SnSi3CGe3 in Amm2 | PBEsol | formation energy: 0.37 eV/atom
Na3NbSe4 in I-43m | PET-OMat-S (machine-learned potential) | formation energy: -0.96 eV/atom
VFe5Co4 in P4/mmm | PBEsol (remark: doubtful) | formation energy: -0.04 eV/atom
TiCo3 in I4/mmm | PBEsol (remark: doubtful: it includes the strain energy of another functional's geometry) | formation energy: -0.20 eV/atom
spinel Ni3O4 | PBE | formation energy: -0.81 eV/atom
Sr2MnBiO6 in Fm-3m | PBEsol | formation energy: -2.07 eV/atom
CrNbN2 in P4/mmm, spins ferromagnetic | LDA | formation energy: -1.04 eV/atom
Ba2ZrTiO6 in P4/mmm | LDA (remark: doubtful: it includes the strain energy of another functional's geometry) | formation energy: -3.54 eV/atom
Li2ZrTeO6 in R3 | PBE | formation energy: -2.13 eV/atom
InBNSb in R3m | SCAN | formation energy: 0.05 eV/atom
TiMo in Cmmm | r2SCAN | formation energy: -0.07 eV/atom
MnPt2Al in Fm-3m | rSCAN (remark: doubtful: it includes the strain energy of another functional's geometry) | formation energy: -0.87 eV/atom